formula & symmetry & case & theory & remark & result \\
\hline
KLiCdO2 & C2/m & - & MACE-MPA-0+D3(BJ) (machine-learned potential) & - & shear modulus (VRH average) 17.89 GPa; Young's modulus (Voigt–Reuss–Hill average) 47.87 GPa; Poisson's ratio from the Hill-averaged bulk and shear moduli 0.338; speed of sound (longitudinal, polycrystalline) 4.222 km s⁻¹; transverse acoustic velocity v$_T$ in polycrystalline form 2.088 km s⁻¹; elastic-constant Debye temperature T$_D$ 280.4 K \\
cubic HfAg$_2$Zn & Fm$\bar{3}$m & - & MACE-MPA-0 (machine-learned potential) & - & shear modulus (VRH average) 23.93 GPa; Young's modulus (Voigt–Reuss–Hill average) 66.80 GPa; second-order elastic constant C$_{11}$ 116.9 GPa; second-order elastic constant C$_{12}$ 102.0 GPa; second-order elastic constant C$_{44}$ 49.52 GPa; Poisson's ratio from the Hill-averaged bulk and shear moduli 0.396 \\
hexagonal SrIr$_3$Ga$_2$ & P6/mmm & - & DFT-r2SCAN & - & shear modulus (VRH average) 77.72 GPa; Young's modulus (Voigt–Reuss–Hill average) 201.6 GPa; second-order elastic constant C$_{11}$ 253.6 GPa; second-order elastic constant C$_{12}$ 88.10 GPa; second-order elastic constant C$_{13}$ 133.6 GPa; second-order elastic constant C$_{33}$ 285.0 GPa \\
rhombohedral TlInBi$_2$S$_4$ & R$\bar{3}$m & 1:1 superlattice & DFT-PBEsol & - & shear modulus (VRH average) 24.28 GPa; Young's modulus (Voigt–Reuss–Hill average) 61.98 GPa; second-order elastic constant C$_{11}$ 86.43 GPa; second-order elastic constant C$_{12}$ 26.49 GPa; second-order elastic constant C$_{13}$ 34.61 GPa; second-order elastic constant C$_{33}$ 56.86 GPa \\
tetragonal HfZrGe$_2$As$_2$ & P4mm & - & MACE-MPA-0 (machine-learned potential) & - & shear modulus (VRH average) 57.90 GPa; Young's modulus (Voigt–Reuss–Hill average) 148.4 GPa; second-order elastic constant C$_{11}$ 215.6 GPa; second-order elastic constant C$_{12}$ 75.22 GPa; second-order elastic constant C$_{13}$ 63.49 GPa; second-order elastic constant C$_{33}$ 187.4 GPa \\
CsInCl2 & R-3m & - & DFT-PBEsol & - & shear modulus (VRH average) 6.33 GPa; Young's modulus (Voigt–Reuss–Hill average) 17.08 GPa; second-order elastic constant C$_{11}$ 27.31 GPa; second-order elastic constant C$_{12}$ 13.52 GPa; second-order elastic constant C$_{13}$ 16.57 GPa \\
hexagonal NiLuZn & P$\bar{6}$2m & - & SevenNet-l3i5 (machine-learned potential) & - & shear modulus (VRH average) 16.49 GPa; Young's modulus (Voigt–Reuss–Hill average) 46.62 GPa; second-order elastic constant C$_{11}$ 103.6 GPa; second-order elastic constant C$_{12}$ 82.12 GPa; second-order elastic constant C$_{13}$ 84.96 GPa; second-order elastic constant C$_{33}$ 101.2 GPa \\
KNa2AuSe2 & Pnnm & - & SevenNet-l3i5 (machine-learned potential) & - & shear modulus (VRH average) 7.10 GPa; Young's modulus (Voigt–Reuss–Hill average) 18.88 GPa; Poisson's ratio from the Hill-averaged bulk and shear moduli 0.329; speed of sound (longitudinal, polycrystalline) 2.546 km s⁻¹; transverse acoustic velocity v$_T$ in polycrystalline form 1.286 km s⁻¹; elastic-constant Debye temperature T$_D$ 140.8 K \\
CuAg7Ge & Imm2 & - & SevenNet-0 (machine-learned potential) & - & shear modulus (VRH average) 13.61 GPa; Young's modulus (Voigt–Reuss–Hill average) 38.88 GPa; highest zone-center phonon frequency of the computed cell 145.9 cm^-1; alloy formation enthalpy from the I4/mmm parent compounds Cu$_8$Ge and Ag$_8$Ge 29.07 meV per atom; Poisson's ratio from the Hill-averaged bulk and shear moduli 0.428; speed of sound (longitudinal, polycrystalline) 3.379 km s⁻¹ \\
trigonal BaCdO$_2$ & P3$_1$21 & - & DFT-PBEsol & - & shear modulus (VRH average) 17.47 GPa; Young's modulus (Voigt–Reuss–Hill average) 48.66 GPa; second-order elastic constant C$_{11}$ 105.7 GPa; second-order elastic constant C$_{12}$ 74.96 GPa; second-order elastic constant C$_{13}$ 57.47 GPa \\
monoclinic Mo$_3$SiGe$_5$ & C2 & - & MACE-MPA-0 (machine-learned potential) & - & shear modulus (VRH average) 111.1 GPa; Young's modulus (Voigt–Reuss–Hill average) 277.9 GPa; highest zone-center phonon frequency of the computed cell 305.5 cm^-1; alloy formation enthalpy from the P6222 parent compounds MoSi$_2$ and MoGe$_2$ 18.68 meV per atom; Poisson's ratio from the Hill-averaged bulk and shear moduli 0.251; speed of sound (longitudinal, polycrystalline) 6.344 km s⁻¹ \\
tetragonal LaAg$_2$SnGe & I4mm & - & PET-OMat-S (machine-learned potential) & - & shear modulus (VRH average) 31.52 GPa; Young's modulus (Voigt–Reuss–Hill average) 82.33 GPa; second-order elastic constant C$_{11}$ 109.2 GPa; second-order elastic constant C$_{12}$ 43.80 GPa; second-order elastic constant C$_{13}$ 57.04 GPa; second-order elastic constant C$_{33}$ 102.9 GPa \\
trigonal Ga$_6$P$_2$AsSb$_3$ & P3m1 & - & PET-OMat-S (machine-learned potential) & - & shear modulus (VRH average) 32.18 GPa; Young's modulus (Voigt–Reuss–Hill average) 80.46 GPa; second-order elastic constant C$_{11}$ 99.11 GPa; second-order elastic constant C$_{12}$ 31.98 GPa; second-order elastic constant C$_{13}$ 27.03 GPa; second-order elastic constant C$_{33}$ 112.7 GPa \\
tetragonal Na$_2$SrBiF & P4/mmm & - & DFT (LDA) & - & shear modulus (VRH average) 28.94 GPa; Young's modulus (Voigt–Reuss–Hill average) 69.70 GPa; second-order elastic constant C$_{11}$ 78.10 GPa; second-order elastic constant C$_{12}$ 23.89 GPa; second-order elastic constant C$_{13}$ 15.86 GPa \\
tetragonal Zr$_4$IrGa & I422 & - & PET-OMat-S (machine-learned potential) & - & shear modulus (VRH average) 23.06 GPa; Young's modulus (Voigt–Reuss–Hill average) 64.79 GPa; second-order elastic constant C$_{11}$ 144.6 GPa; second-order elastic constant C$_{12}$ 120.3 GPa; second-order elastic constant C$_{13}$ 89.78 GPa; second-order elastic constant C$_{33}$ 140.4 GPa \\
orthorhombic Pb$_3$CaTe$_4$ & Cmmm & - & GFN1-xTB (tight binding) & - & shear modulus (VRH average) 46.88 GPa; Young's modulus (Voigt–Reuss–Hill average) 119.0 GPa; Poisson's ratio from the Hill-averaged bulk and shear moduli 0.270; speed of sound (longitudinal, polycrystalline) 4.197 km s⁻¹; transverse acoustic velocity v$_T$ in polycrystalline form 2.357 km s⁻¹; elastic-constant Debye temperature T$_D$ 254.7 K \\
tetragonal CuHg$_2$GaSe$_4$ & I$\bar{4}$2m & - & PET-OMat-S (machine-learned potential) & - & shear modulus (VRH average) 19.67 GPa; Young's modulus (Voigt–Reuss–Hill average) 52.16 GPa; second-order elastic constant C$_{11}$ 64.30 GPa; second-order elastic constant C$_{12}$ 40.89 GPa; second-order elastic constant C$_{13}$ 42.80 GPa; second-order elastic constant C$_{33}$ 68.61 GPa \\
tetragonal Hf$_2$Pd$_3$Ag & P4mm & - & PET-OMat-S (machine-learned potential) & - & shear modulus (VRH average) 47.74 GPa; Young's modulus (Voigt–Reuss–Hill average) 128.8 GPa; second-order elastic constant C$_{11}$ 176.2 GPa; second-order elastic constant C$_{12}$ 148.2 GPa; second-order elastic constant C$_{13}$ 101.5 GPa; second-order elastic constant C$_{33}$ 228.1 GPa \\
GaAl3AsSb3 & Amm2 & - & PET-OMAD-S (machine-learned potential) & - & shear modulus (VRH average) 29.69 GPa; Young's modulus (Voigt–Reuss–Hill average) 74.80 GPa; Poisson's ratio from the Hill-averaged bulk and shear moduli 0.260; empirically predicted hardness H$_V$ 4.483 GPa; speed of sound (longitudinal, polycrystalline) 4.527 km s⁻¹; transverse acoustic velocity v$_T$ in polycrystalline form 2.579 km s⁻¹ \\
cubic CdRhPdZn & F$\bar{4}$3m & - & PET-MAD-S 1.6 (machine-learned potential) & - & shear modulus (VRH average) 50.22 GPa; Young's modulus (Voigt–Reuss–Hill average) 134.9 GPa; second-order elastic constant C$_{11}$ 187.0 GPa; second-order elastic constant C$_{12}$ 121.0 GPa; second-order elastic constant C$_{44}$ 66.52 GPa; Poisson's ratio from the Hill-averaged bulk and shear moduli 0.343 \\
orthorhombic Rb$_2$PdCl$_2$FBr & Amm2 & - & PET-MAD-S 1.6+D3(BJ) (machine-learned potential) & - & shear modulus (VRH average) 9.24 GPa; Young's modulus (Voigt–Reuss–Hill average) 23.11 GPa; highest zone-center phonon frequency of the computed cell 406.9 cm^-1; Poisson's ratio from the Hill-averaged bulk and shear moduli 0.251; speed of sound (longitudinal, polycrystalline) 2.740 km s⁻¹; transverse acoustic velocity v$_T$ in polycrystalline form 1.579 km s⁻¹ \\
orthorhombic Ag$_2$HgSiS$_2$Se$_2$ & Fmm2 & - & PET-MAD-S 1.6+D3(BJ) (machine-learned potential) & - & shear modulus (VRH average) 13.70 GPa; Young's modulus (Voigt–Reuss–Hill average) 38.03 GPa; Poisson's ratio from the Hill-averaged bulk and shear moduli 0.388; speed of sound (longitudinal, polycrystalline) 3.578 km s⁻¹; transverse acoustic velocity v$_T$ in polycrystalline form 1.532 km s⁻¹; elastic-constant Debye temperature T$_D$ 179.5 K \\
monoclinic KTlS & P2$_1$/m & - & DFT (LDA) & - & shear modulus (VRH average) 11.00 GPa; Young's modulus (Voigt–Reuss–Hill average) 28.52 GPa; Poisson's ratio from the Hill-averaged bulk and shear moduli 0.296; speed of sound (longitudinal, polycrystalline) 2.684 km s⁻¹; transverse acoustic velocity v$_T$ in polycrystalline form 1.445 km s⁻¹ \\
hexagonal Mg$_3$CdO$_4$ & P$\bar{6}$m2 & - & DFT-PBEsol & - & shear modulus (VRH average) 41.41 GPa; Young's modulus (Voigt–Reuss–Hill average) 111.8 GPa; second-order elastic constant C$_{11}$ 164.0 GPa; second-order elastic constant C$_{12}$ 126.4 GPa; second-order elastic constant C$_{13}$ 82.28 GPa \\
hexagonal BaGa$_2$Sn$_3$ & P6/mmm & - & SevenNet-0 (machine-learned potential) & - & shear modulus (VRH average) 6.76 GPa; Young's modulus (Voigt–Reuss–Hill average) 19.12 GPa; second-order elastic constant C$_{11}$ 48.81 GPa; second-order elastic constant C$_{12}$ 35.29 GPa; second-order elastic constant C$_{13}$ 30.73 GPa; second-order elastic constant C$_{33}$ 48.26 GPa \\
Hf3PtZn2 & P-3m1 & - & PET-OMat-S (machine-learned potential) & - & shear modulus (VRH average) 26.46 GPa; Young's modulus (Voigt–Reuss–Hill average) 74.37 GPa; second-order elastic constant C$_{11}$ 187.1 GPa; second-order elastic constant C$_{12}$ 115.6 GPa; second-order elastic constant C$_{13}$ 91.08 GPa; second-order elastic constant C$_{33}$ 209.8 GPa \\
trigonal Ti$_2$N & P$\bar{3}$m1 & - & MACE-MPA-0 (machine-learned potential) & doubtful: the cell is unstable against strain in DFT & shear modulus (VRH average) 66.21 GPa; Young's modulus (Voigt–Reuss–Hill average) 176.2 GPa; second-order elastic constant C$_{11}$ 353.5 GPa; second-order elastic constant C$_{12}$ 83.23 GPa; second-order elastic constant C$_{13}$ 81.96 GPa; second-order elastic constant C$_{33}$ 359.3 GPa \\
tetragonal SrLi$_2$PtPb & I4mm & - & MACE-MPA-0 (machine-learned potential) & - & shear modulus (VRH average) 16.90 GPa; Young's modulus (Voigt–Reuss–Hill average) 43.48 GPa; second-order elastic constant C$_{11}$ 45.72 GPa; second-order elastic constant C$_{12}$ 31.10 GPa; second-order elastic constant C$_{13}$ 25.38 GPa; second-order elastic constant C$_{33}$ 50.30 GPa \\
rhombohedral In$_2$Ga$_3$SbAs$_4$ & R3m & - & DFT-PBEsol & - & shear modulus (VRH average) 28.50 GPa; Young's modulus (Voigt–Reuss–Hill average) 73.34 GPa; second-order elastic constant C$_{11}$ 96.15 GPa; second-order elastic constant C$_{12}$ 39.42 GPa; second-order elastic constant C$_{13}$ 32.63 GPa; second-order elastic constant C$_{33}$ 114.7 GPa \\
tetragonal HfSnGe$_2$O$_8$ & I$\bar{4}$ & - & PET-MAD-S 1.6 (machine-learned potential) & - & shear modulus (VRH average) 81.68 GPa; Young's modulus (Voigt–Reuss–Hill average) 217.8 GPa; second-order elastic constant C$_{11}$ 414.8 GPa; second-order elastic constant C$_{12}$ 186.4 GPa; second-order elastic constant C$_{13}$ 133.1 GPa; second-order elastic constant C$_{33}$ 281.4 GPa \\
tetragonal Na$_2$TlPS$_4$ & I$\bar{4}$2m & - & DFT-PBEsol & - & shear modulus (VRH average) 7.60 GPa; Young's modulus (Voigt–Reuss–Hill average) 20.82 GPa; second-order elastic constant C$_{11}$ 52.61 GPa; second-order elastic constant C$_{12}$ 18.65 GPa; second-order elastic constant C$_{13}$ 16.98 GPa \\
CsIF & I4/mmm & - & PET-MAD-S 1.6 (machine-learned potential) & - & shear modulus (VRH average) 6.65 GPa; Young's modulus (Voigt–Reuss–Hill average) 17.80 GPa; second-order elastic constant C$_{11}$ 23.15 GPa; second-order elastic constant C$_{12}$ 9.72 GPa; second-order elastic constant C$_{13}$ 13.77 GPa; second-order elastic constant C$_{33}$ 60.60 GPa \\